Compound; Symmetry; Theory; Wavelength of the reflectance dip [nm]; Reflectivity at the dip wavelength [%]
GdPt2Sn; P6_3/mmc, hexagonal; DFT (r2SCAN); 500; 35
Ba2SrPt2; C2/m; DFT (r2SCAN); 630; 34
Mg2Zn2In; Cmmm; DFT (r2SCAN); 660; 77
Sr2Ag4Ga3Sn; P-4m2, tetragonal; DFT (r2SCAN); 390; 39
molybdenum hemicarbide (Mo2C); P-3m1, trigonal; DFT (r2SCAN); 490; 50
Sr3Mg2In3; Cmcm, orthorhombic; DFT (r2SCAN); 450; 46
Hf3TaC4; Cmmm, orthorhombic; DFT (r2SCAN); 740; 29
Sr5AgIn4; P4/mmm, tetragonal; DFT (r2SCAN); 530; 53